DFT results

With HSE, we obtain for the (100) surface of LuCoO3 perovskite [Pnma] (8.1 Å film) an electron affinity of 4.11 eV.

With LDA, we obtain for the monoclinic Hg3SSe2 (0 1 0) surface [Cc, #9] (19.3 Å thick layer) an electron affinity of 5.36 eV.

Calculations on a sheet of GeO [Pca21] (2 layers) with r2SCAN+rVV10 yield an electron affinity of 2.93 eV.

With LDA, we obtain for the (11-20) surface of HgGeS [P3m1] (8.9 Å film) an electron affinity of 4.66 eV.

With GGA-PBEsol, we obtain for the tetragonal MgZn2Te3 (1 0 0) surface [I-4m2, #119] (4.4 Å thick layer) an electron affinity of 3.21 eV.

With rVV10, we obtain for a sheet of monoclinic AsSe2 [C2/m, #12] (2-layer) an electron affinity of 4.52 eV.

With HSE, we obtain for the hexagonal tripotassium bismuthide (0001) surface [P63/mmc, #194] (16.3 Å thick layer) an electron affinity of 1.98 eV.

Calculations on the monoclinic CdHgZnSe3 (0 1 0) surface [Cm, #8] (10.5 Å thick layer) with HSE yield an electron affinity of 4.25 eV.

As measured, SrTiO3 (Pm-3m) has an electron affinity of 3.9 eV. With r²SCAN, we obtain for the (1 0 0) face of monoclinic strontium titanium trioxide (SrTiO3) [P21/m, #11] (10.8 Å thick layer) an electron affinity of 1.90 eV.

With BEEF-vdW, we obtain for the (0 1 0) face of orthorhombic germanium(IV) oxide (GeO2) [Pna21, #33] (14.3 Å thick layer) an electron affinity of 5.88 eV.

With optB86b-vdW, we obtain for a sheet of VPO5 [P4/nmm] (2 layers) an electron affinity of 6.22 eV.

Calculations on the monoclinic Zn3SSe2 (0 1 0) surface [Cc, #9] (11.8 Å thick layer) with HISS yield an electron affinity of 3.37 eV.

Calculations on the hexagonal Ca3InN3 (0001) surface [P63/m, #176] (7.5 Å thick layer) with r2SCAN+SOC yield an electron affinity of 2.87 eV.

With LDA, we obtain for a sheet of rhombohedral In2ZrI6 [R-3, #148] (1 monolayer) an electron affinity of 4.25 eV.

With r2SCAN-L, we obtain for the monoclinic Cs2SiH2F4 (0 1 0) surface [C2/m, #12] (8.8 Å thick layer) an electron affinity of 1.47 eV.

Calculations on the rhombohedral Ge5SSe3Te (11-20) surface [R3m, #160] (4.0 Å thick layer) with LDA yield an electron affinity of 4.18 eV.

With HSE, we obtain for the (11-20) surface of HfTaSi2C4 [P3m1] (6.5 Å film) an electron affinity of 2.99 eV.

Calculations on the monoclinic ordered GeS0.5Te0.5 (0 1 0) surface [P21/m, #11] (8.0 Å thick layer) with HISS yield an electron affinity of 4.08 eV.

Calculations on the monoclinic ordered InAs0.4Sb0.6 (0 1 0) surface [Cm, #8] (4.5 Å thick layer) with r²SCAN yield an electron affinity of 3.65 eV.

Calculations on a sheet of CrPS3Te [C2/m] (1 layer) with LDA yield an electron affinity of 5.48 eV.

Calculations on the (100) surface of KSr2RuO5 [Immm] (7.7 Å film) with GGA-PBEsol (remark: not the ground state) yield an electron affinity of 2.67 eV.

Calculations on the (010) surface of Li3SbNi2O6 [C2/m] (4.5 Å film) with HISS yield an electron affinity of 2.35 eV.

Calculations on the orthorhombic FeGeOS (0 1 0) surface [P212121, #19] (3.6 Å thick layer) with HISS (remark: doubtful: this k-mesh is coarse for a metal) yield an electron affinity of 4.00 eV.

Calculations on the (100) surface of Cs4Cl3Br [I4/mmm] (7.0 Å film) with HSE yield an electron affinity of 0.94 eV.